First-principles data

(100)-oriented titanium monosilicide surface (Cmmm), 5.4 Å film by PBEsol => WF 3.97 eV
NaBa2RuO6, slab cut parallel to the (110) plane, about 12 Å thick by PBEsol => WF 4.43 eV
(001)-oriented TaV2N surface (C2/m), 11.2 Å film by HSE06 (remark: doubtful: this k-mesh is coarse for a metal) => WF 3.73 eV
CaVO3, slab cut parallel to the (100) plane, about 8 Å thick by r²SCAN (remark: doubtful) => WF 4.09 eV